First-principles data

* bare monoclinic HfO2(001), Cl atom (bonded to Al, and to Hf of the surface) of intact adsorbed AlMe2Cl, coverage 0.95 per nm²: HSE06 ΔSCF on r2SCAN+rVV10 geometries (remark: not checked against measurements; the surface is metastable, as it has a lower form; a bond of the surface opens) Cl 2p3/2 core-level shift vs. gas-phase dimethylaluminum chloride (Cl bonded to Al) -0.32 eV
* amorphous SiO2 with 4.1 OH per nm², Cl atom (in Cl2Ge; bonded to Ge; one of 2 alike) of the adsorbed product of the step O-H* + O-GeCl3* → (O)2GeCl2* + HCl (earlier: GeCl4 binds at O-H and loses Cl as HCl), coverage 0.69 per nm²: PBEsol ΔSCF on r2SCAN+rVV10 geometries (remark: not checked against measurements; one small patch, and a learned potential made the glass; the surface is metastable, as it has a lower form; the product may have lower forms) Cl 2p3/2 binding energy shift relative to Cl bonded to Ge in gas-phase GeCl4 -0.73 eV
* bare Ge(100), with buckled dimers (p(2×2)), Cl atom (bonded to Ge of the surface) of reacted Si2Cl6 (split into Cl5Si2 (on Ge) and Cl (on Ge)), coverage 0.78 per nm²: PBEsol ΔSCF on r2SCAN+rVV10 geometries (remark: not checked against measurements; other products may be lower) Cl 2p3/2 binding energy shift relative to Cl bonded to Si in gas-phase Si2Cl6 -3.35 eV